Task: estimate the HSE06 result for BaPt (P63/mmc).
Answer: computed band gap 0.00 eV

Q: What does r²SCAN give for CsAg$_{2}$AuS$_{2}$ (C2/c)?
A: The computed band gap is 2.14 eV.

Q: What does vdW-DF2 give for Ga$_{2}$SbNAs$_{2}$ (P3m1)?
A: The density of states within about 0.4 eV of the Fermi level is 0.328 states/eV per atom.

Task: estimate the GAM result for GeF4 (C2/c) (+2% biaxial strain in the (010) plane).
Answer: mean electron effective mass 0.76 m_e